r²SCAN with half a core hole predicts that an O atom (neighbours Ga at 1.80 Å (which has 4 O), Zn at 1.99 Å (4 O), In at 2.16 Å (6 O)) in amorphous InGaZnO4 (cooled at 3 K/ps) (defect-free, quenched sample 2, 1 eV broadening, energy scale calibrated to ZnO's measured peak) (remark: not checked against measurements; a learned potential made the glass) has an O K-edge XANES peak height (absolute cross section, peak 1 of 3) of 1.08 Mb, an O K-edge XAS peak cross-section (peak 2 of 3) of 0.99 Mb and a peak absorption cross section σ$_{peak}$ at the oxygen K edge (3rd peak out of 3) of 0.46 Mb.